Within r2SCAN+D3(BJ), HfPt₂Se₄TeS (P1) (remark: doubtful: it includes the strain energy of another functional's geometry) is found to have a formation energy of -0.75 eV/atom.
Within HSE, BaSrMgIn (F4̄3m) (remark: doubtful: it includes the strain energy of another functional's geometry) is found to have a formation energy of -0.28 eV/atom.
Within PET-OMAD-S (machine-learned potential), CsNa₂Bi (P3̄m1) is found to have a formation energy of -0.40 eV/atom.
Within MACE-MPA-0 (machine-learned potential), Pd5Ag3 (Fmmm) is found to have a formation energy of -0.02 eV/atom.
Zr₆Ru₅Pd (Immm) was studied in HSE (remark: doubtful: it includes the strain energy of another functional's geometry), where its formation energy equals -0.81 eV/atom.
Sc4Sb3S (Cmmm) was studied in LDA (remark: doubtful: it includes the strain energy of another functional's geometry), where its formation energy equals -1.22 eV/atom.
LaCo₄B₄ (P4₂/n) was studied in HSE (remark: doubtful: it includes the strain energy of another functional's geometry), where its formation energy equals -0.15 eV/atom.
Hf₄Zr₄C₄N (C2/m) was studied in LDA (remark: doubtful: it includes the strain energy of another functional's geometry), where its formation energy equals -1.00 eV/atom.